Simulation summary

ωB97X-D3(BJ) run on gaseous AlBr3(SMe2), name: tribromo(dimethyl sulfide)aluminium finished: largest Br-Al-S angle = 103 degrees